When MgHfPt<sub>6</sub> (space group P4/mmm) is calculated with r2SCAN, the interband imaginary permittivity ε″ at 0.5 eV is 23, the interband imaginary permittivity ε″ at 0.75 eV is 35, the interband imaginary permittivity ε″ at 1 eV is 31, the interband imaginary permittivity ε″ at 1.25 eV is 27, the interband imaginary permittivity ε″ at 1.5 eV is 26 and the interband imaginary permittivity ε″ at 2 eV is 27.

We ran r2SCAN on Mg<sub>3</sub>Rh<sub>4</sub>Bi (space group R-3m) and found that its ħω_p is 4.01 eV, its √⟨v_F²⟩ is 6.21 ×10⁵ m/s, its ρλ is 22.1 ×10⁻¹⁶ Ω m², its minimum plasma frequency is 3.93 eV, its highest plasma frequency ω<sub>p</sub> in any direction is 4.17 eV and its product of resistivity and electron mean free path along the most favourable axis is 21.2 ×10⁻¹⁶ Ω m².